Calculated properties

r²SCAN predicts that the bcc Mo(110) / D513 Ni2Al3(11-20) junction (listed from the bottom up, matched at 9:2 surface cells, strained by up to 1.9%, each crystal's close-packed rows turned from the last one's by 12°) (remark: an idealized interface) has a Bader charge per area on the lower Mo (positive = electron loss) of -1.1 e/nm² and a net areal Bader charge of the upper Ni<sub>2</sub>Al<sub>3</sub> layer of 1.1 e/nm².
CCSD(T)//PBE0-D3(BJ) gives the gas-phase reaction AuCl(N2) → AuCl + N2 a bond strength as the dissociation enthalpy at T = 298 K of 106.3 kJ mol⁻¹.
r²SCAN gives indium(III) antimonide (InSb) (space group F-43m) (in tension along [111], other stresses relaxed) a transverse strain ε_[1-10] under an applied tensile strain of 15% of -2.0 %, a transverse strain ε_[1-10] under an applied tensile strain of 17.5% of -2.0 %, a transverse strain ε_[1-10] under an applied tensile strain of 18.8% of -2.0 % and a transverse strain ε_[1-10] under an applied tensile strain of 20% of -1.9 %.
transition-state theory on r2SCAN+rVV10 predicts that the reaction [C4H9S]* + Hf(NMe2)4 → NMe2* + [C4H9S]Hf(NMe2)3 (Hf(NMe2)4 = tetrakis(dimethylamido)hafnium) at a full inhibitor layer of butanethiol (bound by BuSH → C4H9S* + ½ H2; 5.9 per nm²), less one molecule per cell, on bare Mo(110) (1.54 nm² cell, gas at 10 Pa) (remark: not checked against measurements; from a constrained structure, not a true saddle; the final products' energy is unknown; with estimated vibrations) has a log10 of net reaction events per site per second at 150 °C, disregarding competing reactions of -62.8, a log10 of net reaction events per site per second at 250 °C, disregarding competing reactions of -52.0 and a log10 of net reaction events per site per second at 350 °C, disregarding competing reactions of -44.6.
r²SCAN predicts that the N<sub>Si</sub>–Te<sub>Si</sub> pair in diamond cubic silicon (space group Fd-3m) (charge +1, C3v symmetry, atom: the defect's N, with 3 Si as neighbours) has an Einstein wavenumber ν̃_E in the stiffest direction with the remaining atoms held fixed of 613 1/cm, an Einstein wavenumber along the intermediate principal axis (all other atoms fixed) of 605 1/cm and a single-atom vibrational frequency in the softest direction with all other atoms frozen of 350 1/cm.
r2SCAN-D4//ωB97X-D3(BJ) predicts that the Hf(NCO)<sub>3</sub>⁺ + NCO + 2e⁻ channel in electron ionization of gas-phase Hf(NCO)<sub>4</sub> (remark: not checked against measurements) has a reaction threshold energy from thermochemistry at 0 K of 12.63 eV.
r²SCAN predicts that a Ga atom (neighbours O at 1.86, 1.87, 1.91, 1.92 and 2.18 Å; nearest metal Zn at 2.85 Å; 2.5 Å from the defect) at interstitial H (charge +1; as a hydroxyl; nearest metals Zn at 2.4 Å, Ga at 2.5 Å, In at 2.6 Å, In at 2.7 Å and In at 2.7 Å) in amorphous In-Ga-Zn oxide (In:Ga:Zn = 2:1:1) (remark: such values missed their lab check; a learned potential made the glass) has a ⁷¹Ga quadrupole coupling C_Q (eQV_zz/h) of -15.9 MHz and a quadrupole asymmetry parameter η of 0.34.
ωB97M-V/C-PCM//B3LYP-D4 with no outer waters gives the aqueous equilibrium [Cr(H2O)6]³⁺ + C6H5O7³⁻ ⇌ [Cr(C6H5O7)(H2O)3] + 3 H2O (ligand, in any protonation state: citrate) (remark: the same calculation in ωB97M-V/SMD missed its lab check) a log10 K<sub>assoc</sub> at T = 25 °C of 60.5.
CCSD(T)//ωB97X-D3(BJ) predicts that the gas-phase dissociative ionization e⁻ + GeMe2Br2 → GeMeBr2⁺ + CH3 + 2 e⁻ (remark: not checked against measurements) has a reaction threshold energy from thermochemistry at 0 K of 10.82 eV.
r2SCAN with half a core hole gives an O atom (of a hydroxyl; neighbours In at 2.17 Å (which has 6 O), In at 2.24 Å (6 O), In at 2.28 Å (6 O); H at 0.988 Å; 0.99 Å from the defect) at interstitial H (charge +1; as a hydroxyl; nearest metals In at 2.3 Å, Ga at 2.6 Å, In at 2.6 Å, In at 2.7 Å and Ga at 2.9 Å) in amorphous In-Ga-Zn oxide (In:Ga:Zn = 2:2:1) (1 eV broadening, energy scale calibrated to ZnO's measured peak) (remark: not checked against measurements; a learned potential made the glass) a X-ray absorption cross-section σ at O K-edge peak 1 of 3 of 0.72 Mb, an O K-edge XAS intensity at the top of peak 2 of 3 (as a cross section) of 1.40 Mb and an O K-edge NEXAFS cross section at the 3rd of 3 maxima of 1.20 Mb.
r²SCAN predicts that Ca on Al's site next to interstitial H in α-Al2O3 (space group R-3c) (charge 0, C1 symmetry, atom: the defect's H, with 1 O as neighbours) has a maximum eigenvalue of the atom's 3×3 on-site Hessian block (all other atoms frozen) of 40.8 eV/Å², a middle eigenvalue of the on-site force-constant matrix with all other atoms held fixed of 5.07 eV/Å², an on-site IFC (softest axis, other atoms fixed) of 1.52 eV/Å² and a harmonic zero-point energy difference (H minus D) of 90 meV.
r2SCAN+rVV10 gives one H2O molecule in Zr<sub>2</sub>Al<sub>2</sub>O<sub>7</sub> (amorphous) (at one cell's lowest site, centred 2.37 Å from the nearest atom of the undisturbed glass, closest contact H to O 1.56 Å, at rest) (remark: a learned potential made the glass; for the intact gas, which may also react with the glass) a 7th highest harmonic vibrational wavenumber of the guest in the rigid glass of 340 1/cm, a 8th highest harmonic vibrational wavenumber of the guest in the rigid glass of 330 1/cm and a 9th highest harmonic vibrational wavenumber of the guest in the rigid glass of 240 1/cm.
CCSD(T)//ωB97X-D3(BJ) gives gaseous SiClI (name: chloroiodosilylene) a vertical IP of 9.38 eV and an adiabatic ionisation potential (AIP) of 9.09 eV.
harmonic transition-state theory on r2SCAN+rVV10//rev-vdW-DF2 predicts that the reaction Mo(NH2)(HF)F5* → Mo(NH2)F5* + HF* on Mo/N-terminated β-Mo2N(001) (remark: the same calculation in rev-vdW-DF2 missed its lab check on barriers; may include the slab's own magnetism) has a log10 of the rate constant of the forward reaction in s⁻¹ at 200 °C of 9.6, a log10 of the rate constant of the forward reaction in s⁻¹ at 300 °C of 10.2, a log10 of the rate constant of the forward reaction in s⁻¹ at 400 °C of 10.6 and a log10 of the reverse rate constant in s⁻¹ at 300 °C, per site at unit coverages of 9.0.
optB88-vdW//r2SCAN+rVV10 gives an inhibitor layer of pivalic acid (bound by tBuCOOH + NH2* → C5H9O2* + NH3) on a-Si<sub>3</sub>N<sub>4</sub> surface bearing 4.3 NH<sub>2</sub> groups and 4.3 NH groups per nm² (1.16 nm² cell) (remark: r2SCAN+rVV10 missed its lab check on layers' densities and losses; one patch of a glass that a learned potential made; the slab has a lower form) a ΔE<sub>rxn</sub> per added molecule, 0 → 0.9 nm⁻² of -0.97 eV, a ΔE<sub>rxn</sub> per added molecule, 0.9 → 1.7 nm⁻² of -0.85 eV, a ΔE<sub>rxn</sub> per added molecule, 1.7 → 2.6 nm⁻² of -0.76 eV, a ΔE<sub>rxn</sub> per added molecule, 2.6 → 3.4 nm⁻² of -0.46 eV and a ΔE<sub>rxn</sub> per added molecule, 3.4 → 4.3 nm⁻² of 2.41 eV.
transition-state theory with Eckart tunneling on CCSD(T)//ωB97X-D3(BJ) predicts that the gas-phase oxidative addition Rh(CH2CHCH2)(CO) + Si2H6 → Rh(CH2CHCH2)(SiH3)2(CO) (remark: the same calculation in ωB97M-V missed its lab check on rates; in ωB97M-V at 300 °C it's limited by collisions, so only an upper bound; overstated, as the saddle lies below the reactants; may be far slower at low pressure; its basis overbinds saddles with such heavy atoms, so the barrier is probably too low) has a log10(k<sub>∞</sub>/cm³ molecule⁻¹ s⁻¹) at 100 °C of -9.5, a log10(k<sub>∞</sub>/cm³ molecule⁻¹ s⁻¹) at 200 °C of -9.4, a log10(k<sub>∞</sub>/cm³ molecule⁻¹ s⁻¹) at 300 °C of -9.4 and a log10(k<sub>∞</sub>/cm³ molecule⁻¹ s⁻¹) at 400 °C of -9.4.
r2SCAN+rVV10 with HSE06 band edges gives the point defect Au<sub>B</sub> in hexagonal boron nitride (in the growth that favours it most, with chemical potentials relative to the elements of 0 eV for Au and -1.77 eV for B) (remark: not converged with the cell's size; not checked against measurements) a formation energy at the VBM for charge state +1 of 7.32 eV, a formation energy at the VBM for charge state 0 of 8.35 eV, a formation energy at the VBM for charge state -1 of 11.37 eV, a formation energy at the VBM for charge state -2 of 15.12 eV and a formation energy ΔE<sub>f</sub> with the Fermi level at the center of the bandgap of 8.35 eV.
r2SCAN + defect scattering theory predicts that the point defect Pd<sub>Ir</sub> in iridium (Ir) (space group Fm-3m) (remark: spin-orbit coupling would change it) has a Δρ<sub>0</sub>/c in the dilute limit of 1.55 μΩ cm per at.%.
r2SCAN + T-matrix and Boltzmann transport gives the point defect F<sub>i</sub> in zincblende indium(III) arsenide (space group F-43m) (charge -1, no free-carrier scattering, 1e20 defects/cm³) (remark: this method missed its lab check on dopants that give free carriers; the defect's scattering is probably a little low; the host's gap nearly or wholly closes in this functional) a phonon thermal conductivity k<sub>ph</sub> at 300 K for a Casimir length of 20 nm of 2.79 W/(m·K), a phonon thermal conductivity k<sub>ph</sub> at 300 K for a Casimir length of 100 nm of 5.65 W/(m·K) and a phonon thermal conductivity k<sub>ph</sub> at 300 K for a Casimir length of 1000 nm of 11.0 W/(m·K).
r2SCAN+rVV10//rev-vdW-DF2 predicts that CH<sub>3</sub>C adlayer on Si-terminated NbSi<sub>2</sub>(10-12) (1.53 nm² cell) (remark: not checked against measurements; the surface itself rearranges) has a mean energy of formation per adsorbate from CH<sub>4</sub>(g) and H<sub>2</sub>(g) at 6.5 per nm² of 2.01 eV, a mean energy of formation per adsorbate from CH<sub>4</sub>(g) and H<sub>2</sub>(g) at 7.8 per nm² of 2.12 eV, a mean energy of formation per adsorbate from CH<sub>4</sub>(g) and H<sub>2</sub>(g) at 9.8 per nm² of 2.39 eV and a mean energy of formation per adsorbate from CH<sub>4</sub>(g) and H<sub>2</sub>(g) at 10.4 per nm² of 2.56 eV.
r2SCAN+rVV10 gives MeCHO adsorbed on amorphous Si2N2O with 1.7 NH2, 3.4 OH and 3.4 NH per nm² (coverage 0.85 per nm², intact) (remark: one small patch, and a learned potential made the glass; the surface is metastable, as it has a lower form; at best metastable, as a reacted form is lower in r2SCAN+rVV10) a closest bonding distance of adsorbate O to surface Si of 1.70 Å, a closest bonding distance of adsorbate C to surface N of 1.47 Å, an O-H(surf)···O hydrogen bond length (shortest, H···O) of 1.96 Å, a largest change in d(C–O) from the free to the adsorbed molecule of 0.218 Å, a largest change in d(C–H) from the free to the adsorbed molecule of -0.019 Å and a largest adsorption-induced change in C-C bond length of 0.013 Å.
r²SCAN predicts that (111) cleavage with La replacing Cu atoms at the fracture plane in copper (Cu) (space group Fm-3m) (4.52 La per nm² or 1 per 4 primitive cells of the plane, neutral cell, cut between atomic planes 2.06 Å apart) (remark: the guests by themselves already part the crystal) has an unrelaxed E<sub>sep</sub> (opening δ = 0.25 Å) of 0.061 J/m², an unrelaxed E<sub>sep</sub> (opening δ = 0.45 Å) of 0.172 J/m², an unrelaxed E<sub>sep</sub> (opening δ = 0.65 Å) of 0.311 J/m², an unrelaxed E<sub>sep</sub> (opening δ = 0.79 Å) of 0.413 J/m², an unrelaxed E<sub>sep</sub> (opening δ = 0.9 Å) of 0.494 J/m² and an unrelaxed E<sub>sep</sub> (opening δ = 1.4 Å) of 0.832 J/m².
r²SCAN predicts that H_i defect in amorphous In-Zn oxide, cation ratio In:Zn = 2:1 (charge +1, as a hydroxyl whose O is bonded to In at 2.07 Å, In at 2.15 Å, with the next O 1.77 Å from H) (remark: a learned potential made the glass; this method's wavenumbers just missed their lab check) has a harmonic wavenumber of the O–H stretching mode of 3210 1/cm, a length of the O–H bond of 0.989 Å and a net atomic charge of H from Bader analysis of 0.61 e.
PBEsol ΔSCF on r2SCAN geometries predicts that the P<sub>C</sub>–O<sub>i</sub> pair in 4H-silicon carbide (space group P6<sub>3</sub>mc) (4H polytype, charge -1, on the C site with 4 Si at 1.89 Å, atom: P with 4 Si at 2.14 to 2.19 Å, part of the defect) (remark: such values missed their lab check, which had only other elements) has a P 2p binding energy minus that of phosphorus substituting for silicon in charge state +1 of -3.81 eV.
HSE06 predicts that wurtzite ZnO:Mg with 25% cation substitution and Mg columns running along the c axis (stress-free, Zn36Mg12O48 cell, single domain) (remark: the same calculation in r2SCAN+rVV10 missed its lab check) has a d<sub>33</sub> of 11.4 pm/V, a d<sub>31</sub> of -5.3 pm/V, a d<sub>15</sub> of -9.5 pm/V and a d<sub>33,f</sub> with in-plane substrate clamping, along c of 6.15 pm/V.
r2SCAN with HSE06 band edges predicts that interstitial H in zinc-blende ZnSe (space group F-43m) (in the growth that favours it most, with chemical potentials relative to the elements of -0.71 eV for H) (remark: not checked against measurements) has a formation energy at the VBM for charge state +1 of 0.82 eV, a formation energy at the VBM for charge state -1 of 4.12 eV and a formation energy ΔE<sub>f</sub> with the Fermi level at the center of the bandgap of 2.03 eV.
transition-state theory on rev-vdW-DF2//r2SCAN+rVV10 predicts that the reaction OH* + N2H4 → NHNH2* + H2O (surface group's replacement) on amorphous InGaZnO4 with 6.9 OH per nm² (1.16 nm² cell) (remark: not checked against measurements; a higher saddle may lie on the way; one patch of a glass that a learned potential made; the barrier may be largely the molecule's release from another site; the products lie above the transition state) has a base-10 logarithm of the forward reaction rate constant (s⁻¹) from the adsorbed complex at 400 °C of 6.6.
transition-state theory on r2SCAN+rVV10 predicts that one He atom in amorphous Ta2O5 (at one cell's bottleneck, in a ring of 5 Ta and 5 O atoms, centred 1.8 Å from the nearest atom of the undisturbed glass, closest contact He to O 2.06 Å) (remark: not checked against measurements; a learned potential made the glass; the barrier is only a lower bound for its path; uncertain by an order of magnitude or more; a real film may be far more permeable) has a log₁₀[P/(mol m⁻¹ s⁻¹ Pa⁻¹)] (that cell, dilute gas, 25 °C) of -32.5, a log₁₀[P/(mol m⁻¹ s⁻¹ Pa⁻¹)] (that cell, dilute gas, 200 °C) of -25.3 and a log₁₀[P/(mol m⁻¹ s⁻¹ Pa⁻¹)] (that cell, dilute gas, 400 °C) of -21.7.
r2SCAN+rVV10 predicts that MoTe<sub>2</sub> (H phase, 3 layers, stacking: AbA CaC AbA) (sites lettered from the bottom, anions in capitals) (remark: not checked against measurements) has an interlayer binding energy per interface of 21.38 meV/Å^2, an electrostatic potential offset between vacuum plateaus (top minus bottom) of 0.0 mV and a vertical electric polarisation P_2D (upwards taken as positive) of 0.000 pC/m.
HSE06 (partly with r2SCAN force constants) + T-matrix and Boltzmann transport predicts that the point defect Pd<sub>Al</sub> in wurtzite aluminum nitride (neutral, 3 unpaired electrons, 1e20 defects/cm³, averaged over directions) (remark: the same calculation in r2SCAN missed its lab check; leaves out scattering by the defect's spin or reorientation) has a decrease in the lattice contribution to the thermal conductivity at 300 K of 61 % and an added lattice thermal resistivity Δ(1/κ<sub>L</sub>) at 300 K of 4.5 m K/kW.
transition-state theory on rev-vdW-DF2//r2SCAN+rVV10 predicts that MoCl5 adsorbed on a full inhibitor layer of hexafluoroacetylacetone (enol) (bound by Hhfac → C5HO2F6* + ½ H2; 2.0 per nm²), less one molecule per cell, on clean tungsten (110) surface (1.48 nm² cell, gas at 10 Pa) (remark: not checked against measurements; with estimated vibrations) has a log10 of the equilibrium fractional coverage of the molecular (non-dissociated) precursor state at 400 °C, ignoring its reactions of 0.0.
r2SCAN+rVV10 gives one tantalum atom on an unsupported 1H-MoS<sub>2</sub> monolayer with two neighbouring sulfur vacancies on the upper side (remark: not checked against measurements; from below, a trap on the path costs more to leave; leaving the opening costs more) a crossing barrier from the upper face to the lower face, with the landed adatom as initial state of 3.11 eV and a ΔE‡ for upward passage through the sheet, relative to the landing site on the lower face of 0.20 eV.